thermal AB-cycle ALD of CoSi (A = CoCl2, B = SiH2Cl2) on Co/Si-terminated CoSi(100) (doses: 10 Pa for 2 s then 100 Pa for 10 s, with 5 s purges) was studied in a mean-field microkinetic model on optB88-vdW//rev-vdW-DF2 (worse than guessing on published processes) (remark: this model missed its lab check; growth from the precursor alone may be false; some by-products' volatility is assumed; no growth of CoSi; that may be false, as this functional puts deposition too far uphill), where its net Co gain per ALD cycle at a substrate temperature of 100 °C equals 0.022 atoms/nm² and its net Si gain per ALD cycle at a substrate temperature of 100 °C equals 0.044 atoms/nm².
Within a mean-field microkinetic model on r2SCAN+rVV10//rev-vdW-DF2 (worse than guessing on published processes), thermal atomic layer deposition of CoSi2 on the silicon-terminated (111) surface of CoSi2 from Co(1,4-diisopropyl-1,4-diazabutadiene)2 followed by SiH2I2 (doses: 10 Pa for 2 s then 100 Pa for 10 s, with 5 s purges, iPr-dad: 1,4-diisopropyl-1,4-diazabutadiene) (remark: this model missed its lab check; growth from the precursor alone may be false; the model has no sink for the precursor's carbon, so any that stays limits growth; no growth of CoSi2, with solid C favoured; that may be false, as this functional puts deposition too far uphill) is found to have a net Co gain per ALD cycle at a substrate temperature of 100 °C of 0.00 atoms/nm², a net Si gain per ALD cycle at a substrate temperature of 100 °C of 0.00 atoms/nm², a net Co gain per ALD cycle at a substrate temperature of 200 °C of 0.00 atoms/nm², a net Si gain per ALD cycle at a substrate temperature of 200 °C of 0.00 atoms/nm², a net Co gain per ALD cycle at a substrate temperature of 300 °C of 0.00 atoms/nm² and a net Si gain per ALD cycle at a substrate temperature of 300 °C of 0.00 atoms/nm².
Within a mean-field microkinetic model on RPBE//rev-vdW-DF2 (worse than guessing on published processes), the thermal ALD cycle Co(CO)3(NO) / purge / HCOOH / purge for Co on Co(0001) (doses: 10 Pa for 2 s then 100 Pa for 10 s, with 5 s purges) (remark: this model missed its lab check; the model has no sink for the precursor's carbon, so any that stays limits growth; no growth of Co; that may be false, as this functional puts deposition too far uphill) is found to have a net Co gain per ALD cycle at a substrate temperature of 100 °C of 0.00 atoms/nm² and a net Co gain per ALD cycle at a substrate temperature of 200 °C of 0.11 atoms/nm².